DFT results

| compound | space group | theory | result |
|---|---|---|---|
| Na3RuO5 | P3121 | r2SCAN | mean atomic volume 13 Å³ per atom |
| C16H32N2O9 | C2, no. 5 | r²SCAN with spin–orbit coupling | VB spin splitting 0.00 meV; energy separation of the spin-split conduction bands 0.00 meV |
| Ti2MnGa2 | P4/mbm | r2SCAN | heat of formation -0.4 eV/atom |
| BiDySr2O6 | R-3, no. 148 | r²SCAN shifted to the HSE06 gap | zero-frequency electronic refractive index 1.98; electronic dielectric constant 3.91; refractive index n (λ = 589 nm) 2.03; long-wavelength refractive-index anisotropy 0.027; birefringence at 589 nm 0.027; Abbe number Vd 25 |
| InZnNd | P63/mmc, no. 194 | r2SCAN | shortest Zn–In bond length 2.70 Å; shortest Nd–Zn bond length 3.32 Å |
| BiNi2Hf2 | P4/mbm, no. 127 | r2SCAN | optical absorption per unit volume of a small spherical particle in water between 400 and 700 nm 12 μm²/μm³; optical absorption per unit volume of a small spherical particle in water between 700 and 1350 nm 4.0 μm²/μm³ |
| Sn2MgPbBr8 | P2/m, no. 10 | r²SCAN+rVV10 | EFG tensor eigenvalue Vzz for Pb -8.06 ×10²¹ V/m²; EFG asymmetry parameter η at the Pb site 0.83; EFG tensor eigenvalue Vzz for Mg 0.31 ×10²¹ V/m²; EFG asymmetry parameter η at the Mg site 0.44; absolute value of the nuclear quadrupole coupling constant of magnesium 1.48 MHz; Mg NQR frequency ν_NQR (highest line) 0.430 MHz |
| Rh4MgY2As3 | P-4m2, no. 115 | r2SCAN | average volume of yttrium atoms by Bader partitioning 15.2 Å3; average volume of magnesium atoms by Bader partitioning 5.6 Å3; average volume of rhodium atoms by Bader partitioning 20.6 Å3; average volume of arsenic atoms by Bader partitioning 19.3 Å3 |